Computed values

CdZn5SeTe5 (P3m1)
functional: GGA-PBEsol
density: 5.725 g/cm³
mean distance to the nearest neighbour: 2.600 Å
lattice constant a: 4.274 Å
lattice constant c: 21.20 Å
mean distance from the Se site to its 4 nearest neighbours: 2.531 Å

Sc2In3GaN6 (Cm), +2.4% biaxial strain in the (001) plane, other dimensions held
functional: GGA-PBEsol
mean distance to the nearest neighbour: 2.207 Å
shortest distance from N to its first shell of neighbours: 2.155 Å
longest distance from N to its first shell of neighbours: 2.498 Å

monoclinic C2Ge8SiSn (No. 8), (010) biaxial strain, ε = +1.6%
functional: PET-MAD-S 1.6 (machine-learned potential)
energy relative to the unstrained cell: 5.564 meV/atom
mean in-plane stress, positive in tension: 2.773 GPa

trigonal Ge2Lu2O5 (No. 164)
functional: HSEsol
theoretical smallest direct gap: 1.607 eV

Fe2Co3Ni3 (P-4m2)
functional: EAM (force field)
bulk modulus: 160 GPa

orthorhombic CHfN2Zr2 (No. 44), +5.4% shear, axes [010] and [100]
functional: revPBE
density of states within about 0.2 eV of the Fermi level: 0.278 states/eV per atom

Ba2SrTi3O9 (Pmm2), -1% uniaxial strain along [010]
functional: GGA-PBE
lattice constant a: 3.970 Å
lattice constant b: 11.77 Å
lattice constant c: 4.169 Å
density: 5.537 g/cm³
mean distance to the nearest neighbour: 2.070 Å
shortest distance from Ba to its first shell of neighbours: 2.792 Å

AgNiHf2F11 (C2/m)
functional: PBE+U
lattice constant a: 9.255 Å
lattice constant b: 6.880 Å
lattice constant c: 7.757 Å
β of the conventional cell: 115.5 °